Relaxed structures from a DFT study of the aqueous cleavage of the Si-O bond of SiF3-OSi(OH)3 (a cluster model of SiO2) by H3PO4; 4 further explicit waters

They can include metastable forms and fragments. Learned potentials proposed many of the starting structures.

The reactants' complex (3 F, 14 H, 12 O, 1 P and 2 Si atoms, singlet), relaxed in B3LYP-D4 in a continuum of water:
32
pbc="F F F"
O -2.19 1.916 1.296
Si -2.822 0.493 0.85
O -4.416 0.445 1.178
O -2.023 -0.775 1.488
O -2.75 0.325 -0.785
Si -2.455 0.719 -2.281
F -3.811 0.984 -3.064
F -1.722 -0.439 -3.074
F -1.6 2.042 -2.438
O 1.752 0.338 1.047
P 1.165 1.206 -0.14
O 0.491 0.208 -1.138
O 2.351 1.853 -0.932
O 0.276 2.262 0.406
O 3.156 -1.709 0.184
O -0.327 -2.045 -0.269
O -0.015 -0.349 3.12
O 4.016 0.07 -1.792
H -1.249 2.092 1.012
H -4.709 0.355 2.097
H -1.3 -0.598 2.166
H 2.302 -0.463 0.774
H 0.185 -0.712 -0.789
H 3.014 1.183 -1.326
H 2.569 -2.434 -0.087
H 3.804 -2.109 0.787
H -1.03 -1.748 0.356
H -0.79 -2.535 -0.966
H 0.667 -0.063 2.476
H -0.14 0.411 3.71
H 3.803 -0.253 -2.682
H 3.796 -0.673 -1.185

The products' complex (3 F, 14 H, 12 O, 1 P and 2 Si atoms, singlet), relaxed in B3LYP-D4 in a continuum of water:
32
pbc="F F F"
O -3.484 -1.848 0.707
Si -2.126 -0.945 0.863
O -1.28 -1.117 -0.539
O -1.251 -1.579 2.072
O -2.592 0.602 1.083
Si 2.26 0.047 1.94
F 3.629 -0.582 2.684
F 0.876 0.698 1.183
F 2.69 1.555 2.392
O 1.978 0.561 -1.732
P 2.299 -0.694 -1.003
O 3.48 -1.414 -1.765
O 1.156 -1.751 -0.94
O 2.844 -0.485 0.444
O -0.784 2.551 0.36
O -2.031 0.201 -2.774
O -0.155 1.889 -2.052
O 1.234 -0.894 2.852
H -4.173 -1.784 1.385
H -1.619 -0.682 -1.362
H -0.352 -1.255 2.331
H -1.985 1.346 0.861
H 3.845 -2.207 -1.334
H -0.829 3.48 0.634
H -0.032 2.141 0.839
H -0.436 2.224 -1.129
H -1.901 -0.26 -3.62
H -2.932 0.564 -2.807
H 0.696 1.323 -1.919
H -0.883 1.274 -2.383
H 1.66 -1.507 3.47
H 0.198 -1.452 -0.743

An intermediate (3 F, 14 H, 12 O, 1 P and 2 Si atoms, singlet), relaxed in B3LYP-D4 in a continuum of water:
32
pbc="F F F"
O -2.554 -0.173 -0.247
Si -2.027 1.337 0.037
O -3.286 2.271 0.48
O -1.311 1.862 -1.372
O -0.942 1.428 1.23
Si 0.691 1.609 1.457
F 0.809 2.781 0.212
F 1.194 2.738 2.525
F 0.654 0.472 2.74
O -0.441 -1.76 -0.937
P 0.332 -2.614 0.025
O -0.514 -3.118 1.223
O 0.788 -3.996 -0.591
O 1.635 -1.925 0.529
O 2.56 1.013 -1.95
O -1.266 -1.415 2.937
O 0.218 0.069 -2.563
O 1.765 0.608 0.658
H -1.867 -0.842 -0.489
H -4.082 2.295 -0.072
H -0.655 2.572 -1.236
H -2.129 -1.036 2.704
H 2.074 0.899 -0.229
H 3.33 0.478 -2.204
H 0.053 -0.739 -1.946
H 2.729 1.902 -2.304
H 1.159 0.41 -2.383
H 1.302 -3.935 -1.415
H -0.628 -0.667 2.884
H -0.405 0.782 -2.215
H -0.841 -2.408 1.909
H 1.655 -0.897 0.601

An intermediate (3 F, 14 H, 12 O, 1 P and 2 Si atoms, singlet), relaxed in B3LYP-D4 in a continuum of water:
32
pbc="F F F"
O 1.367 0.436 -2.592
Si 2.065 -0.724 -1.671
O 2.726 0.018 -0.358
O 3.315 -1.466 -2.41
O 0.919 -1.799 -1.3
Si -0.484 -1.961 -0.441
F -0.452 -3.631 -0.609
F -0.4 -2.143 1.192
F -1.946 -1.929 -1.166
O -0.734 2.18 0.432
P -1.521 0.97 0.015
O -2.627 0.591 1.069
O -0.56 -0.212 -0.203
O -2.378 1.188 -1.273
O -1.911 0.925 3.598
O 0.558 -0.208 3.049
O -1.226 0.569 -3.474
O 1.489 1.527 1.451
H 1.921 1.116 -3.007
H 3.446 -0.429 0.115
H 3.147 -2.111 -3.113
H -1.507 -0.31 -3.775
H -2.37 0.725 2.03
H 0.291 -0.941 2.462
H -1.893 1.857 3.872
H -2.483 0.478 4.244
H -0.296 0.186 3.346
H 1.161 0.818 2.143
H -0.278 0.468 -3.222
H -1.927 0.939 -2.162
H 1.976 1.009 0.745
H 0.611 1.866 1.011

An intermediate (3 F, 14 H, 12 O, 1 P and 2 Si atoms, singlet), relaxed in B3LYP-D4 in a continuum of water:
32
pbc="F F F"
O -0.873 0.585 2.861
Si -1.404 -0.725 2.02
O -0.522 -2.083 2.362
O -2.965 -0.938 2.462
O -1.099 -0.415 0.502
Si -1.41 -0.57 -1.178
F -2.989 -0.001 -1.007
F -1.893 -2.176 -1.081
F -1.548 -0.543 -2.855
O 2.487 -2.292 -1.552
P 1.434 -1.634 -0.563
O 2.172 -0.659 0.301
O 0.91 -2.861 0.276
O 0.326 -1.054 -1.441
O 2.151 1.803 -0.039
O -0.145 2.47 0.989
O 1.471 1.838 -2.595
O -0.867 1.249 -1.349
H -1.116 0.714 3.79
H -0.56 -2.517 3.227
H -3.433 -1.732 2.163
H 2.107 -2.861 -2.244
H 2.174 0.76 0.118
H 0.388 -2.634 1.099
H 1.309 2.134 0.42
H 1.988 1.908 -1.025
H -0.349 3.393 1.205
H -0.408 1.925 1.769
H 1.902 1.143 -3.119
H 1.531 2.648 -3.127
H -0.066 1.421 -1.905
H -0.703 1.705 -0.483

An intermediate (3 F, 14 H, 12 O, 1 P and 2 Si atoms, singlet), relaxed in B3LYP-D4 in a continuum of water:
32
pbc="F F F"
O -3.264 -0.486 -0.662
Si -1.993 -1.123 0.127
O -1.613 -2.611 -0.356
O -2.449 -1.031 1.687
O -0.632 -0.127 -0.021
Si 0.153 0.597 -1.586
F -0.906 -0.399 -2.411
F 0.753 1.266 -2.975
F 0.994 1.64 -0.587
O 3.248 -2.165 -1.483
P 1.827 -1.891 -0.821
O 0.899 -3.045 -0.974
O 2.054 -1.614 0.708
O 1.426 -0.591 -1.532
O 2.675 0.831 1.405
O -1.599 2.903 0.79
O 0.03 1.011 2.161
O -1.191 1.898 -1.541
H -3.232 -0.457 -1.63
H -0.666 -2.827 -0.6
H -1.963 -1.535 2.356
H 3.665 -2.999 -1.205
H -0.329 0.305 0.868
H 2.397 -0.702 0.968
H 2.433 1.338 0.606
H 3.563 1.12 1.666
H -1.074 2.355 1.412
H -2.52 2.811 1.081
H 1.013 1.018 2.187
H -0.265 0.531 2.951
H -1.4 2.311 -0.624
H -2.035 1.667 -1.965

An intermediate (3 F, 14 H, 12 O, 1 P and 2 Si atoms, singlet), relaxed in B3LYP-D4 in a continuum of water:
32
pbc="F F F"
O 1.547 -1.68 0.086
Si 0.486 -1.543 -1.125
O 1.046 -0.637 -2.363
O 0.174 -3.079 -1.558
O -0.925 -0.791 -0.613
Si -1.496 1.135 -0.727
F -3.013 0.534 -1.112
F -1.029 1.016 -2.353
F -1.947 2.728 -0.886
O 2.496 2.32 0.098
P 1.204 1.763 0.765
O 0.767 3.013 1.635
O 1.44 0.542 1.611
O 0.183 1.515 -0.354
O -1.91 -2.399 1.266
O 3.32 0.925 -1.886
O -0.778 -0.394 2.629
O -1.875 1.057 0.982
H 1.624 -0.905 0.701
H 0.427 0.064 -2.661
H -0.319 -3.255 -2.374
H 2.858 1.761 -0.688
H 0.015 2.849 2.231
H -1.444 -1.338 0.044
H -1.642 -3.327 1.167
H -2.825 1.127 1.16
H 2.577 0.315 -2.102
H 4.064 0.349 -1.647
H -1.018 -1.303 2.306
H 0.173 -0.194 2.36
H -1.317 0.253 1.947
H -2.862 -2.42 1.46
